{"formula": "rock salt PbTe", "case": "+1% (001) biaxial strain", "xc": "GFN1-xTB (tight binding)", "strain energy Es [meV/atom]": 5.646, "mean in-plane stress (negative in compression) [GPa]": 2.892}
{"formula": "zinc-blende ZnSe", "sg": "F-43m", "case": "+1% biaxial strain in the (111) plane", "xc": "PBE+D3(BJ)", "strain energy Es [meV/atom]": 1.506, "mean in-plane stress (negative in compression) [GPa]": 1.260}
{"formula": "ordered Hf₀.₅Ti₀.₅O₂", "sg": "P2₁", "case": "+1.6% (001) biaxial strain", "xc": "PBEsol", "strain energy Es [meV/atom]": 6.406, "mean in-plane stress (negative in compression) [GPa]": 6.238}
{"formula": "ordered PtGe₀.₅Si₀.₅", "sg": "P2₁/m", "case": "+1% (001) biaxial strain, out-of-plane dimension fixed", "xc": "CHGNet 0.3.0 (machine-learned potential)", "remark": "doubtful: it relaxed to a cell whose proportions differ from the given one's by over 8%", "strain energy Es [meV/atom]": 2.596, "mean in-plane stress (negative in compression) [GPa]": 2.459}
{"formula": "WC-type MoC", "case": "strained +0.75% in shear between [11̄00] and [112̄0]", "xc": "PET-OMAD-S (machine-learned potential)", "strain energy Es [meV/atom]": 0.368, "τ_shear [GPa]": 1.525}
{"formula": "MgPb₂Se₂Te", "sg": "Imm2", "case": "+1.5% (010) biaxial strain, out-of-plane dimension fixed", "xc": "PBEsol", "strain energy Es [meV/atom]": 5.307, "mean in-plane stress (negative in compression) [GPa]": 1.988}
{"formula": "Ge₂N₂O", "sg": "Cmc2₁", "case": "+3% axial strain in the [010] direction", "xc": "PBEsol", "strain energy Es [meV/atom]": 4.795, "axial stress under uniaxial loading (tensile positive) [GPa]": 4.022}
{"formula": "Ba₂HfZrO₆", "sg": "Fm3̄m", "case": "-2% (001) biaxial strain", "xc": "SevenNet-l3i5 (machine-learned potential)", "strain energy Es [meV/atom]": 13.47, "mean in-plane stress (negative in compression) [GPa]": -7.442}
{"formula": "ordered Ge₀.₂₅Si₀.₇₅O₂", "sg": "C2/m", "case": "+2% (010) biaxial strain, out-of-plane dimension fixed", "xc": "r2SCAN", "remark": "doubtful", "strain energy Es [meV/atom]": 10.87}
{"formula": "Si₃CGe₂", "sg": "P3m1", "case": "-1% (101̄0) biaxial strain", "xc": "PET-OMAD-S (machine-learned potential)", "strain energy Es [meV/atom]": 2.394, "mean in-plane stress (negative in compression) [GPa]": -2.172}
{"formula": "beta-Ge3N4", "sg": "P63/m", "case": "+0.75% biaxial strain in the (0001) plane", "xc": "PBEsol", "strain energy Es [meV/atom]": 1.783, "mean in-plane stress (negative in compression) [GPa]": 3.014}
{"formula": "Pb₂SnNb₃O₉", "sg": "P4/mmm", "case": "strained +3% in shear between [001] and [100]", "xc": "PET-MAD-S 1.6 (machine-learned potential)", "strain energy Es [meV/atom]": 1.794, "τ_shear [GPa]": 1.384}
{"formula": "NiCuAl₂", "sg": "P4/mmm", "case": "-4.5% (110) biaxial strain, out-of-plane dimension fixed", "xc": "MACE-MPA-0 (machine-learned potential)", "strain energy Es [meV/atom]": 65.77, "mean in-plane stress (negative in compression) [GPa]": -21.45}
{"formula": "Ba₂SnTiO₆", "sg": "P4/mmm", "case": "+1% axial strain in the [100] direction", "xc": "rigid-ion Morse (force field)", "strain energy Es [meV/atom]": 0.720, "axial stress under uniaxial loading (tensile positive) [GPa]": 1.701}
{"formula": "V₂CoNiSi₈", "sg": "R3m", "case": "+2% (0001) biaxial strain", "xc": "PET-MAD-S 1.6 (machine-learned potential)", "strain energy Es [meV/atom]": 8.858, "mean in-plane stress (negative in compression) [GPa]": 4.887}
{"formula": "low cristobalite (SiO₂)", "case": "-2% axial strain in the [001] direction", "xc": "SevenNet-l3i5 (machine-learned potential)", "strain energy Es [meV/atom]": 0.859, "axial stress under uniaxial loading (tensile positive) [GPa]": -0.885}